DFT results

Crystal	Symmetry	System	Functional	Theoretical band gap [eV]	experimental value
ordered In₀.₅Al₀.₅As₀.₅Sb₀.₅	Pmm2	+2.4% biaxial strain parallel to (001)	LDA (VWN)	0.0	-
copper(I) bromide (CuBr)	P6₃mc	same cell size and shape as CuCl	r²SCAN0	3.4	unstrained CuBr (zincblende, F-43m): band gap 2.98 eV
Sn2SSe3	P-3m1	-3% biaxial strain in the (0001) plane	DFT-LDA	0.2	-
Ag2ClBr	P4/nmm	-	HSE06@PBE	2.1	-